{"compound": "ordered Ba0.5Ca0.5Ga3Si0.5Ge0.5", "space_group": "Amm2", "method": "PET-OMat-S (machine-learned potential)", "cell volume per atom [Å^3/atom]": 22}
{"compound": "L12 Cu3Pt", "system": "Mg at the Pt position, sublattice concentration 1/8", "method": "r2SCAN meta-GGA", "substitution energy [eV]": 0.2}
{"compound": "ClFeO4W", "space_group": "P4/nmm", "method": "r²SCAN+rVV10", "remark": "not the ground state", "maximum spin magnetic moment on a single atom [Bohr magnetons]": 3.978}
{"compound": "MgNiRhZr", "space_group": "F-43m", "system": "neutral Rh-on-Zr antisite defect, 32 atoms per supercell", "method": "SCAN", "N(E) within ~0.4 eV of EF [states/eV per atom]": 0.640}
{"compound": "MnRu6V5", "space_group": "Cmmm", "method": "DFT (PBEsol)", "remark": "not the ground state", "unit-cell edge length a [Å]": 4.205, "cell parameter along the b axis [Å]": 12.58, "c-axis lattice parameter [Å]": 5.944, "mass per unit volume [g/cm³]": 9.675, "nearest-neighbor distance averaged over all atoms [Å]": 2.538, "shortest nearest-neighbor distance [Å]": 2.517}
{"compound": "Gd2Mo3O12", "space_group": "P-421m", "system": "V substituting for Mo (site 1 of 2), 1 in 6", "method": "DFT (PBEsol)", "unit-cell edge length a [Å]": 7.393, "c-axis lattice parameter [Å]": 10.62, "mean dopant–neighbour distance over the 4 closest atoms [Å]": 1.704, "volume change per atom [%]": -0.638}
{"compound": "Ni2P2Sr(100)", "space_group": "I4/mmm", "system": "film 15.6 angstroms in thickness", "method": "r2SCAN meta-GGA", "nearest-neighbor distance averaged over all atoms [Å]": 2.390, "slab thickness d between the centres of the outermost atoms [Å]": 13.95, "shortest nearest-neighbor distance [Å]": 2.127}
{"compound": "GaMn2Zn(110)", "space_group": "Fm-3m", "system": "film 4.1 angstroms in thickness", "method": "DFT (PBEsol)", "N(E) within ~0.2 eV of EF [states/eV per atom]": 1.033, "maximum spin magnetic moment on a single atom [Bohr magnetons]": 3.040}